Relaxed structures from a DFT study of GaEt3 adsorbed on bare rutile SnO2(110)

They can include metastable forms and reference structures, such as a clean host or a free molecule. Learned potentials proposed many of the starting structures, and made any amorphous part.

A slab (C6GaH15O96Sn48), relaxed in r2SCAN+rVV10 with the first 72 atoms held:
166
Lattice="11.7086 0 0 4.0184 10.9974 0 0 0 34" pbc="T T F"
O 7.163 0.916 5
O 9.784 2.749 5
O 12.405 4.582 5
O 3.318 6.415 5
O 5.939 8.248 5
O 8.56 10.081 5
Sn 5.852 0 6.164
Sn 8.473 1.833 6.164
Sn 11.095 3.666 6.164
Sn 13.716 5.498 6.164
Sn 4.628 7.331 6.164
Sn 7.25 9.164 6.164
O 9.682 0.104 6.285
O 4.644 1.728 6.286
O 12.303 1.937 6.285
O 7.265 3.561 6.286
O 3.216 3.77 6.285
O 9.886 5.394 6.286
O 5.837 5.603 6.285
O 12.507 7.226 6.286
O 8.458 7.436 6.285
O 3.42 9.059 6.286
O 11.079 9.269 6.285
O 6.041 10.892 6.286
Sn 11.706 0 6.57
Sn 2.619 1.833 6.57
Sn 5.24 3.666 6.57
Sn 7.861 5.498 6.57
Sn 10.482 7.331 6.57
Sn 13.104 9.164 6.57
O 7.163 0.916 7.616
O 9.784 2.749 7.616
O 12.405 4.582 7.616
O 3.318 6.415 7.616
O 5.939 8.248 7.616
O 8.56 10.08 7.616
O 11.706 0 8.556
O 2.619 1.833 8.556
O 5.24 3.666 8.556
O 7.861 5.499 8.556
O 10.482 7.332 8.556
O 13.103 9.165 8.556
Sn 7.163 0.916 9.634
Sn 9.784 2.749 9.634
Sn 12.405 4.582 9.634
Sn 3.317 6.415 9.634
Sn 5.939 8.248 9.634
Sn 8.56 10.081 9.634
O 9.226 0.756 9.745
O 5.099 1.077 9.744
O 11.848 2.589 9.745
O 7.72 2.91 9.744
O 2.76 4.421 9.745
O 10.341 4.743 9.744
O 5.381 6.254 9.745
O 12.962 6.576 9.744
O 8.002 8.087 9.745
O 3.875 8.409 9.744
O 10.623 9.92 9.745
O 6.496 10.242 9.744
Sn 1.308 0.916 9.898
Sn 3.929 2.749 9.898
Sn 6.551 4.582 9.898
Sn 9.172 6.415 9.898
Sn 11.793 8.248 9.898
Sn 14.414 10.081 9.898
O 11.706 0 11.166
O 2.619 1.833 11.166
O 5.24 3.666 11.166
O 7.861 5.498 11.166
O 10.482 7.331 11.166
O 13.104 9.164 11.166
O 7.165 0.927 11.723
O 9.779 2.754 11.729
O 12.396 4.583 11.722
O 3.326 6.415 11.723
O 5.94 8.243 11.729
O 8.556 10.073 11.722
Sn 5.851 0.001 12.977
Sn 8.476 1.835 13.002
Sn 11.091 3.663 12.999
Sn 13.715 5.499 12.978
Sn 4.63 7.335 13.003
Sn 7.244 9.164 12.999
O 4.679 1.671 13.14
O 3.173 3.825 13.14
O 12.548 7.173 13.14
O 11.042 9.328 13.139
O 9.643 0.161 13.152
O 12.263 1.993 13.15
O 7.304 3.51 13.163
Sn 5.234 3.663 13.232
O 9.922 5.34 13.161
Sn 7.862 5.5 13.239
O 5.801 5.659 13.162
Sn 10.487 7.336 13.233
O 8.418 7.49 13.16
O 3.458 9.006 13.152
Sn 13.104 9.166 13.25
O 6.078 10.838 13.151
Sn 11.706 0.001 13.254
Sn 2.616 1.833 13.251
O 7.157 0.912 14.33
O 12.41 4.583 14.329
O 3.31 6.413 14.332
O 8.562 10.087 14.329
O 9.787 2.746 14.357
O 5.935 8.254 14.356
O 5.215 3.651 15.249
O 10.504 7.35 15.25
O 11.706 0.002 15.28
O 2.612 1.832 15.277
O 7.864 5.505 15.279
O 13.104 9.166 15.275
Sn 7.157 0.916 16.31
Sn 12.405 4.584 16.308
Sn 3.314 6.412 16.315
Sn 8.559 10.084 16.309
Sn 9.78 2.748 16.356
Sn 5.934 8.25 16.355
O 9.173 0.81 16.614
O 5.135 1.025 16.611
O 11.807 2.657 16.632
O 7.739 2.867 16.558
O 2.72 4.475 16.612
Sn 6.523 4.564 16.628
O 10.374 4.71 16.563
O 5.348 6.291 16.564
Sn 9.199 6.439 16.638
O 12.995 6.519 16.613
O 7.979 8.135 16.569
O 3.906 8.343 16.619
O 10.582 9.975 16.611
O 6.544 10.186 16.629
Sn 1.304 0.916 16.73
Sn 3.915 2.742 16.722
Sn 11.802 8.257 16.721
Sn 14.412 10.082 16.723
O 11.7 0 17.899
O 2.615 1.832 17.902
O 5.25 3.675 17.864
O 7.869 5.5 17.858
O 10.469 7.328 17.867
O 13.103 9.167 17.901
H 9.543 3.376 18.594
H 6.4 7.854 18.623
H 9.225 1.77 19.318
H 5.173 5.644 19.369
H 4.825 8.138 19.41
C 9.233 2.845 19.522
H 7.064 2.954 19.463
C 5.823 7.719 19.568
Ga 7.627 5.359 19.826
H 10.8 5.657 19.879
C 7.899 3.396 20.022
C 5.836 6.261 19.991
H 9.063 7.486 19.983
H 10.056 3.035 20.213
H 6.339 8.366 20.281
C 9.017 6.618 20.641
C 10.371 5.974 20.83
H 5.499 6.174 21.027
H 7.764 3.101 21.067
H 11.08 6.689 21.269
H 10.328 5.112 21.499
H 8.548 6.906 21.586

A slab (C6GaH15O96Sn48), relaxed in r2SCAN+rVV10 with the first 72 atoms held:
166
Lattice="11.7086 0 0 4.0184 10.9974 0 0 0 34" pbc="T T F"
O 7.163 0.916 5
O 9.784 2.749 5
O 12.405 4.582 5
O 3.318 6.415 5
O 5.939 8.248 5
O 8.56 10.081 5
Sn 5.852 0 6.164
Sn 8.473 1.833 6.164
Sn 11.095 3.666 6.164
Sn 13.716 5.498 6.164
Sn 4.628 7.331 6.164
Sn 7.25 9.164 6.164
O 9.682 0.104 6.285
O 4.644 1.728 6.286
O 12.303 1.937 6.285
O 7.265 3.561 6.286
O 3.216 3.77 6.285
O 9.886 5.394 6.286
O 5.837 5.603 6.285
O 12.507 7.226 6.286
O 8.458 7.436 6.285
O 3.42 9.059 6.286
O 11.079 9.269 6.285
O 6.041 10.892 6.286
Sn 11.706 0 6.57
Sn 2.619 1.833 6.57
Sn 5.24 3.666 6.57
Sn 7.861 5.498 6.57
Sn 10.482 7.331 6.57
Sn 13.104 9.164 6.57
O 7.163 0.916 7.616
O 9.784 2.749 7.616
O 12.405 4.582 7.616
O 3.318 6.415 7.616
O 5.939 8.248 7.616
O 8.56 10.08 7.616
O 11.706 0 8.556
O 2.619 1.833 8.556
O 5.24 3.666 8.556
O 7.861 5.499 8.556
O 10.482 7.332 8.556
O 13.103 9.165 8.556
Sn 7.163 0.916 9.634
Sn 9.784 2.749 9.634
Sn 12.405 4.582 9.634
Sn 3.317 6.415 9.634
Sn 5.939 8.248 9.634
Sn 8.56 10.081 9.634
O 9.226 0.756 9.745
O 5.099 1.077 9.744
O 11.848 2.589 9.745
O 7.72 2.91 9.744
O 2.76 4.421 9.745
O 10.341 4.743 9.744
O 5.381 6.254 9.745
O 12.962 6.576 9.744
O 8.002 8.087 9.745
O 3.875 8.409 9.744
O 10.623 9.92 9.745
O 6.496 10.242 9.744
Sn 1.308 0.916 9.898
Sn 3.929 2.749 9.898
Sn 6.551 4.582 9.898
Sn 9.172 6.415 9.898
Sn 11.793 8.248 9.898
Sn 14.414 10.081 9.898
O 11.706 0 11.166
O 2.619 1.833 11.166
O 5.24 3.666 11.166
O 7.861 5.498 11.166
O 10.482 7.331 11.166
O 13.104 9.164 11.166
O 7.165 0.914 11.722
O 9.785 2.747 11.722
O 12.407 4.581 11.722
O 3.318 6.427 11.725
O 5.93 8.253 11.728
O 8.549 10.085 11.723
Sn 5.849 0 12.984
Sn 8.472 1.835 12.987
Sn 11.094 3.669 12.986
Sn 2.009 5.5 12.988
Sn 4.629 7.334 13.011
Sn 7.246 9.161 12.996
O 4.683 1.673 13.146
O 7.304 3.505 13.148
O 3.178 3.826 13.141
O 9.926 5.338 13.149
O 12.542 7.17 13.148
O 8.42 7.491 13.146
O 11.034 9.325 13.134
Sn 11.705 0.005 13.243
O 9.645 0.162 13.155
Sn 2.621 1.836 13.24
O 12.262 1.993 13.151
Sn 5.24 3.668 13.249
O 5.798 5.659 13.152
O 3.456 9.013 13.175
Sn 13.095 9.164 13.232
O 6.073 10.839 13.168
Sn 7.861 5.5 13.25
Sn 10.479 7.332 13.25
O 7.165 0.914 14.335
O 9.785 2.749 14.334
O 12.406 4.571 14.336
O 3.31 6.4 14.335
O 5.954 8.247 14.348
O 8.564 10.085 14.333
O 13.054 9.182 15.248
O 11.69 0.046 15.291
O 2.62 1.853 15.262
O 5.247 3.654 15.273
O 7.872 5.487 15.274
O 10.476 7.338 15.275
Sn 7.164 0.917 16.317
Sn 9.776 2.761 16.313
Sn 12.406 4.577 16.319
Sn 3.311 6.421 16.326
Sn 5.939 8.242 16.347
Sn 8.563 10.086 16.315
O 3.893 8.379 16.441
O 9.204 0.808 16.608
O 5.137 1.028 16.612
O 11.798 2.626 16.646
O 7.759 2.848 16.628
O 2.715 4.477 16.621
O 10.384 4.688 16.614
O 5.331 6.302 16.557
O 12.991 6.522 16.596
O 7.974 8.156 16.606
O 10.591 9.982 16.633
Sn 14.39 10.061 16.619
O 6.531 10.204 16.596
Sn 1.331 0.931 16.674
Sn 3.938 2.762 16.722
Sn 6.548 4.59 16.715
Sn 9.169 6.422 16.724
Sn 11.782 8.242 16.721
O 2.612 1.836 17.882
O 5.237 3.684 17.897
O 7.849 5.513 17.89
O 10.485 7.328 17.901
O 13.145 9.148 17.863
O 4.036 10.918 17.89
H 5.636 8.312 18.515
H 3.105 7.431 18.724
H 4.387 6.198 19.093
H 9.366 0.865 19.29
C 3.957 7.168 19.37
C 4.987 8.292 19.434
Ga 4.371 10.186 19.702
H 2.604 0.288 19.849
H 5.725 8.05 20.207
C 9.658 0.796 20.34
H 13.66 9.618 20.319
H 1.374 1.437 20.352
H 3.506 7.03 20.356
C 1.722 0.41 20.492
H 10.339 1.624 20.554
C 14.294 10.444 20.64
H 8.757 0.962 20.944
H 14.545 10.328 21.698
C 2.031 0.108 21.947
H 6.383 10.073 22.089
H 2.825 0.753 22.338
H 1.157 0.261 22.585

A slab (C6GaH15O96Sn48), relaxed in r2SCAN+rVV10 with the first 72 atoms held:
166
Lattice="11.7086 0 0 4.0184 10.9974 0 0 0 34" pbc="T T F"
O 7.163 0.916 5
O 9.784 2.749 5
O 12.405 4.582 5
O 3.318 6.415 5
O 5.939 8.248 5
O 8.56 10.081 5
Sn 5.852 0 6.164
Sn 8.473 1.833 6.164
Sn 11.095 3.666 6.164
Sn 13.716 5.498 6.164
Sn 4.628 7.331 6.164
Sn 7.25 9.164 6.164
O 9.682 0.104 6.285
O 4.644 1.728 6.286
O 12.303 1.937 6.285
O 7.265 3.561 6.286
O 3.216 3.77 6.285
O 9.886 5.394 6.286
O 5.837 5.603 6.285
O 12.507 7.226 6.286
O 8.458 7.436 6.285
O 3.42 9.059 6.286
O 11.079 9.269 6.285
O 6.041 10.892 6.286
Sn 11.706 0 6.57
Sn 2.619 1.833 6.57
Sn 5.24 3.666 6.57
Sn 7.861 5.498 6.57
Sn 10.482 7.331 6.57
Sn 13.104 9.164 6.57
O 7.163 0.916 7.616
O 9.784 2.749 7.616
O 12.405 4.582 7.616
O 3.318 6.415 7.616
O 5.939 8.248 7.616
O 8.56 10.08 7.616
O 11.706 0 8.556
O 2.619 1.833 8.556
O 5.24 3.666 8.556
O 7.861 5.499 8.556
O 10.482 7.332 8.556
O 13.103 9.165 8.556
Sn 7.163 0.916 9.634
Sn 9.784 2.749 9.634
Sn 12.405 4.582 9.634
Sn 3.317 6.415 9.634
Sn 5.939 8.248 9.634
Sn 8.56 10.081 9.634
O 9.226 0.756 9.745
O 5.099 1.077 9.744
O 11.848 2.589 9.745
O 7.72 2.91 9.744
O 2.76 4.421 9.745
O 10.341 4.743 9.744
O 5.381 6.254 9.745
O 12.962 6.576 9.744
O 8.002 8.087 9.745
O 3.875 8.409 9.744
O 10.623 9.92 9.745
O 6.496 10.242 9.744
Sn 1.308 0.916 9.898
Sn 3.929 2.749 9.898
Sn 6.551 4.582 9.898
Sn 9.172 6.415 9.898
Sn 11.793 8.248 9.898
Sn 14.414 10.081 9.898
O 11.706 0 11.166
O 2.619 1.833 11.166
O 5.24 3.666 11.166
O 7.861 5.498 11.166
O 10.482 7.331 11.166
O 13.104 9.164 11.166
O 7.173 0.919 11.716
O 9.795 2.752 11.73
O 12.398 4.573 11.729
O 3.311 6.407 11.716
O 5.941 8.248 11.716
O 8.559 10.078 11.716
Sn 5.854 -0.001 12.971
Sn 8.482 1.837 12.999
Sn 11.095 3.664 13.031
Sn 13.709 5.492 12.996
Sn 4.627 7.329 12.972
Sn 7.25 9.163 12.984
O 4.684 1.67 13.129
O 7.303 3.507 13.141
O 3.179 3.822 13.149
O 5.797 5.659 13.138
O 12.545 7.172 13.139
O 8.418 7.493 13.139
O 3.46 9.001 13.129
O 11.04 9.325 13.137
O 6.082 10.833 13.133
O 9.645 0.156 13.15
Sn 2.623 1.829 13.244
O 12.269 1.986 13.164
Sn 5.242 3.664 13.247
O 9.922 5.342 13.154
Sn 7.86 5.498 13.247
Sn 10.483 7.332 13.248
Sn 13.105 9.161 13.247
Sn 4.018 10.992 13.244
O 7.144 0.909 14.314
O 3.329 6.43 14.315
O 5.938 8.25 14.328
O 8.558 10.082 14.327
O 9.769 2.746 14.354
O 12.414 4.596 14.351
O 2.66 1.789 15.264
O 5.248 3.656 15.266
O 7.838 5.522 15.267
O 10.47 7.361 15.267
O 13.111 9.149 15.266
O 4.044 10.943 15.264
Sn 7.149 0.902 16.292
Sn 3.335 6.423 16.293
Sn 5.946 8.247 16.307
Sn 8.557 10.073 16.307
Sn 9.771 2.739 16.369
Sn 12.42 4.589 16.363
O 9.162 0.773 16.513
O 11.822 2.631 16.476
O 2.764 4.487 16.521
O 10.379 4.692 16.524
O 5.126 1.01 16.63
O 7.724 2.835 16.552
O 5.357 6.312 16.612
O 13.03 6.543 16.559
O 7.967 8.137 16.624
O 3.928 8.36 16.631
O 10.577 9.962 16.611
O 6.535 10.185 16.638
Sn 1.304 0.923 16.671
Sn 3.932 2.755 16.705
Sn 6.554 4.57 16.71
Sn 9.182 6.4 16.69
Sn 11.803 8.24 16.712
Sn 14.407 10.082 16.703
O 11.659 0.084 17.876
O 2.56 1.9 17.877
O 5.238 3.664 17.892
O 7.906 5.441 17.882
O 10.518 7.273 17.883
O 13.104 9.169 17.892
H 10.462 1.99 18.425
H 12.928 3.705 18.457
H 9.495 3.581 18.658
H 11.722 5.122 18.656
H 7.817 1.813 19.063
C 9.843 2.627 19.086
C 12.496 4.484 19.114
H 2.254 6.103 19.069
C 8.711 1.811 19.697
C 13.608 5.315 19.743
H 9.017 0.776 19.851
H 2.751 4.69 20.012
Ga 11.39 3.227 20.192
H 13.26 5.831 20.64
H 8.393 2.224 20.655
H 2.222 2.32 21.758
H 11.512 1.509 21.99
C 11.776 2.571 21.991
C 1.512 2.784 22.444
H 1.764 3.844 22.502
H 11.071 3.053 22.677
H 1.684 2.352 23.433

A slab (C6GaH15O96Sn48), relaxed in r2SCAN+rVV10 with the first 72 atoms held:
166
Lattice="11.7086 0 0 4.0184 10.9974 0 0 0 34" pbc="T T F"
O 7.163 0.916 5
O 9.784 2.749 5
O 12.405 4.582 5
O 3.318 6.415 5
O 5.939 8.248 5
O 8.56 10.081 5
Sn 5.852 0 6.164
Sn 8.473 1.833 6.164
Sn 11.095 3.666 6.164
Sn 13.716 5.498 6.164
Sn 4.628 7.331 6.164
Sn 7.25 9.164 6.164
O 9.682 0.104 6.285
O 4.644 1.728 6.286
O 12.303 1.937 6.285
O 7.265 3.561 6.286
O 3.216 3.77 6.285
O 9.886 5.394 6.286
O 5.837 5.603 6.285
O 12.507 7.226 6.286
O 8.458 7.436 6.285
O 3.42 9.059 6.286
O 11.079 9.269 6.285
O 6.041 10.892 6.286
Sn 11.706 0 6.57
Sn 2.619 1.833 6.57
Sn 5.24 3.666 6.57
Sn 7.861 5.498 6.57
Sn 10.482 7.331 6.57
Sn 13.104 9.164 6.57
O 7.163 0.916 7.616
O 9.784 2.749 7.616
O 12.405 4.582 7.616
O 3.318 6.415 7.616
O 5.939 8.248 7.616
O 8.56 10.08 7.616
O 11.706 0 8.556
O 2.619 1.833 8.556
O 5.24 3.666 8.556
O 7.861 5.499 8.556
O 10.482 7.332 8.556
O 13.103 9.165 8.556
Sn 7.163 0.916 9.634
Sn 9.784 2.749 9.634
Sn 12.405 4.582 9.634
Sn 3.317 6.415 9.634
Sn 5.939 8.248 9.634
Sn 8.56 10.081 9.634
O 9.226 0.756 9.745
O 5.099 1.077 9.744
O 11.848 2.589 9.745
O 7.72 2.91 9.744
O 2.76 4.421 9.745
O 10.341 4.743 9.744
O 5.381 6.254 9.745
O 12.962 6.576 9.744
O 8.002 8.087 9.745
O 3.875 8.409 9.744
O 10.623 9.92 9.745
O 6.496 10.242 9.744
Sn 1.308 0.916 9.898
Sn 3.929 2.749 9.898
Sn 6.551 4.582 9.898
Sn 9.172 6.415 9.898
Sn 11.793 8.248 9.898
Sn 14.414 10.081 9.898
O 11.706 0 11.166
O 2.619 1.833 11.166
O 5.24 3.666 11.166
O 7.861 5.498 11.166
O 10.482 7.331 11.166
O 13.104 9.164 11.166
O 7.175 0.897 11.732
O 9.789 2.74 11.73
O 12.403 4.587 11.731
O 3.302 6.436 11.731
O 5.932 8.258 11.731
O 8.562 10.08 11.732
Sn 5.853 0 13.004
Sn 8.471 1.839 12.998
Sn 11.095 3.661 12.995
Sn 13.716 5.5 13.003
Sn 4.633 7.329 12.996
Sn 7.245 9.168 12.996
O 9.652 0.162 13.186
O 4.689 1.675 13.159
Sn 2.63 1.841 13.234
O 12.266 1.984 13.197
O 7.303 3.508 13.171
O 3.18 3.832 13.156
O 9.92 5.332 13.159
O 5.8 5.659 13.168
O 12.535 7.177 13.208
Sn 10.463 7.319 13.216
O 8.411 7.49 13.159
O 3.463 9.012 13.187
Sn 13.11 9.169 13.199
O 11.041 9.312 13.205
O 6.072 10.843 13.2
Sn -0.001 0.001 13.261
Sn 5.241 3.668 13.266
Sn 7.857 5.496 13.266
O 12.407 4.562 14.346
O 3.329 6.418 14.349
O 8.544 10.088 14.349
O 7.171 0.923 14.352
O 9.787 2.746 14.359
O 5.936 8.252 14.359
O 13.136 9.192 15.241
O 2.662 1.867 15.268
O 5.241 3.672 15.307
O 7.868 5.507 15.312
O 10.402 7.278 15.266
O 15.713 10.991 15.365
Sn 7.157 0.924 16.34
Sn 9.775 2.771 16.345
Sn 12.418 4.569 16.331
Sn 3.325 6.406 16.337
Sn 5.946 8.244 16.345
Sn 8.554 10.098 16.336
Sn 11.777 8.224 16.426
O 12.986 6.543 16.477
O 10.604 9.95 16.494
Sn 1.371 0.963 16.619
O 11.802 2.617 16.648
O 7.763 2.857 16.644
O 6.506 10.197 16.644
O 9.2 0.783 16.72
O 5.141 1.018 16.691
O 2.719 4.483 16.69
O 10.403 4.718 16.697
O 5.345 6.322 16.652
O 7.99 8.158 16.701
O 3.879 8.379 16.702
Sn 14.355 10.046 16.688
Sn 3.955 2.769 16.778
Sn 6.56 4.593 16.756
Sn 9.163 6.416 16.775
O 2.597 1.822 17.907
O 5.26 3.684 17.948
O 10.625 7.437 17.912
O 12.959 9.075 17.888
O 15.724 10.995 17.946
O 7.877 5.51 17.956
H 12.808 5.526 19.137
H 2.475 6.631 19.13
Ga 11.623 8.465 19.331
H 9.557 9.922 19.3
H 11.005 10.916 19.271
C 11.684 0.078 19.385
H 10.714 0.484 19.691
H 0.753 0.79 19.673
H 3.466 9.004 19.684
H 5.212 9.328 19.715
C 13.43 6.162 19.775
C 10.541 10.055 19.769
C 4.232 9.716 20.002
H 2.256 5.503 20.463
C 12.588 7.21 20.493
H 11.844 6.722 21.13
H 4.202 9.787 21.091
H 13.216 7.804 21.165
C 10.382 10.333 21.263
H 5.763 0.229 21.45
H 11.35 10.485 21.746
H 9.896 9.499 21.774

A slab (C6GaH15O96Sn48), relaxed in r2SCAN+rVV10 with the first 72 atoms held:
166
Lattice="11.7086 0 0 4.0184 10.9974 0 0 0 34" pbc="T T F"
O 7.163 0.916 5
O 9.784 2.749 5
O 12.405 4.582 5
O 3.318 6.415 5
O 5.939 8.248 5
O 8.56 10.081 5
Sn 5.852 0 6.164
Sn 8.473 1.833 6.164
Sn 11.095 3.666 6.164
Sn 13.716 5.498 6.164
Sn 4.628 7.331 6.164
Sn 7.25 9.164 6.164
O 9.682 0.104 6.285
O 4.644 1.728 6.286
O 12.303 1.937 6.285
O 7.265 3.561 6.286
O 3.216 3.77 6.285
O 9.886 5.394 6.286
O 5.837 5.603 6.285
O 12.507 7.226 6.286
O 8.458 7.436 6.285
O 3.42 9.059 6.286
O 11.079 9.269 6.285
O 6.041 10.892 6.286
Sn 11.706 0 6.57
Sn 2.619 1.833 6.57
Sn 5.24 3.666 6.57
Sn 7.861 5.498 6.57
Sn 10.482 7.331 6.57
Sn 13.104 9.164 6.57
O 7.163 0.916 7.616
O 9.784 2.749 7.616
O 12.405 4.582 7.616
O 3.318 6.415 7.616
O 5.939 8.248 7.616
O 8.56 10.08 7.616
O 11.706 0 8.556
O 2.619 1.833 8.556
O 5.24 3.666 8.556
O 7.861 5.499 8.556
O 10.482 7.332 8.556
O 13.103 9.165 8.556
Sn 7.163 0.916 9.634
Sn 9.784 2.749 9.634
Sn 12.405 4.582 9.634
Sn 3.317 6.415 9.634
Sn 5.939 8.248 9.634
Sn 8.56 10.081 9.634
O 9.226 0.756 9.745
O 5.099 1.077 9.744
O 11.848 2.589 9.745
O 7.72 2.91 9.744
O 2.76 4.421 9.745
O 10.341 4.743 9.744
O 5.381 6.254 9.745
O 12.962 6.576 9.744
O 8.002 8.087 9.745
O 3.875 8.409 9.744
O 10.623 9.92 9.745
O 6.496 10.242 9.744
Sn 1.308 0.916 9.898
Sn 3.929 2.749 9.898
Sn 6.551 4.582 9.898
Sn 9.172 6.415 9.898
Sn 11.793 8.248 9.898
Sn 14.414 10.081 9.898
O 11.706 0 11.166
O 2.619 1.833 11.166
O 5.24 3.666 11.166
O 7.861 5.498 11.166
O 10.482 7.331 11.166
O 13.104 9.164 11.166
O 7.155 0.928 11.731
O 9.786 2.749 11.732
O 12.416 4.564 11.731
O 3.323 6.409 11.73
O 5.936 8.254 11.732
O 8.543 10.102 11.732
Sn 8.468 1.837 12.996
Sn 11.094 3.667 13.004
Sn 13.713 5.505 12.994
Sn 4.63 7.328 12.998
Sn 7.248 9.166 13.005
Sn 9.875 10.995 12.995
O 9.634 0.16 13.155
O 4.686 1.681 13.191
Sn 2.624 1.838 13.199
O 12.265 1.982 13.204
O 7.295 3.512 13.202
O 3.185 3.828 13.183
O 9.93 5.341 13.161
Sn 7.871 5.508 13.235
O 5.8 5.65 13.198
O 12.546 7.175 13.172
O 8.423 7.498 13.156
O 3.453 8.999 13.166
O 11.041 9.325 13.165
O 6.067 10.843 13.211
Sn 15.704 10.986 13.216
Sn 5.241 3.669 13.26
Sn 10.483 7.334 13.265
Sn 13.098 9.164 13.265
O 9.767 2.757 14.348
O 12.414 4.59 14.35
O 8.572 10.083 14.348
O 7.162 0.918 14.36
O 3.322 6.404 14.355
O 5.944 8.226 14.352
O 2.647 1.867 15.242
O 7.903 5.534 15.27
O 10.482 7.339 15.307
O 13.099 9.183 15.311
O 15.637 10.958 15.267
O 5.226 3.665 15.366
Sn 7.176 0.906 16.346
Sn 9.773 2.77 16.335
Sn 12.397 4.594 16.337
Sn 3.312 6.426 16.339
Sn 5.95 8.241 16.343
Sn 8.565 10.075 16.333
Sn 1.279 0.912 16.429
O 11.822 2.624 16.492
O 6.517 10.218 16.474
O 7.728 2.864 16.645
Sn 6.613 4.632 16.621
O 13.01 6.523 16.641
O 9.222 0.827 16.712
O 5.109 1.047 16.699
Sn 3.875 2.711 16.688
O 2.732 4.442 16.723
O 10.382 4.688 16.687
O 5.337 6.287 16.658
O 7.96 8.153 16.696
O 3.924 8.379 16.651
O 10.585 9.985 16.657
Sn 9.197 6.438 16.776
Sn 11.803 8.258 16.757
Sn 14.408 10.076 16.769
O 0.168 0.068 17.917
O 2.484 1.732 17.892
O 5.237 3.668 17.948
O 7.84 5.491 17.91
O 10.504 7.346 17.948
O 13.126 9.17 17.956
H 5.44 8.692 18.726
H 12.124 3.666 19.132
H 7.55 10.273 19.072
H 10.694 2.63 19.154
Ga 1.468 0.679 19.332
C 5.22 3.745 19.387
H 6.828 7.975 19.58
C 6.08 8.772 19.619
H 4.843 1.641 19.688
H 6.56 2.089 19.706
H 4.226 4.082 19.698
H 5.949 4.508 19.671
C 6.693 10.163 19.748
C 11.479 3.065 19.783
C 5.558 2.405 20.001
H 5.399 8.555 20.445
C 12.275 1.978 20.495
H 10.992 3.756 20.476
H 7.1 10.291 20.756
H 1.333 2.429 21.135
H 5.531 2.474 21.091
H 11.621 1.409 21.164
